Simulation summary

MgZn2O3 (R3, no. 146) / PBE / hole effective mass (harmonic mean over directions) 0.732 m_0
cubic calcium titanate (Pm-3m, no. 221), pressurized to 1.5 GPa / PBEsol (remark: doubtful) / hole effective mass (harmonic mean over directions) 1.122 m_0
ordered Ge0.25Si0.75O2 (P-4m2, no. 115) / PBE (remark: doubtful) / hole effective mass (harmonic mean over directions) 1.868 m_0
strontium hafnate (SrHfO3) (Amm2, no. 38) / GLLB-SC (remark: doubtful) / hole effective mass (harmonic mean over directions) 2.177 m_0
ordered Zr0.75Ti0.25Se2 (Amm2, no. 38) / PBE / hole effective mass (harmonic mean over directions) 0.272 m_0
CsAgF2 (R-3m) / PBEsol+U (remark: doubtful) / hole effective mass (harmonic mean over directions) 2.181 m_0
ordered In0.25Al0.75P0.5As0.5 (Pmm2, no. 25), (010) plane strained biaxially by +1.5% / PBE / hole effective mass (harmonic mean over directions) 0.239 m_0
Sc3Y3AlN7 (Cm) / r²SCAN / hole effective mass (harmonic mean over directions) 0.447 m_0
SnTi3Se8 (P-4) / WC / hole effective mass (harmonic mean over directions) 1.243 m_0
SnMoO5 (P21/m, no. 11), (001) plane strained biaxially by +1.6% / LDA (remark: doubtful) / hole effective mass (harmonic mean over directions) 3.349 m_0
Na2KS3 (Amm2) / GLLB-SC / hole effective mass (harmonic mean over directions) 1.710 m_0
Ge3Si3N8 (C2) / GLLB-SC (remark: doubtful) / hole effective mass (harmonic mean over directions) 1.696 m_0
ordered Ge0.5Si0.5SSe (P1, no. 1), ordered P1 structure with 58% unlike-atom pairs / r²SCAN (remark: doubtful) / hole effective mass (harmonic mean over directions) 0.701 m_0
MoSeTe (P63mc, no. 186), pressurized to 2 GPa / LDA / hole effective mass (harmonic mean over directions) 1.056 m_0
ordered Si0.25Ge0.75S2 (C2, no. 5) / PBE / hole effective mass (harmonic mean over directions) 0.872 m_0
Pb2SrTi3O9 (Amm2, no. 38), same cell size and shape as Ba2SrTi3O9 / mBJ / hole effective mass (harmonic mean over directions) 0.872 m_0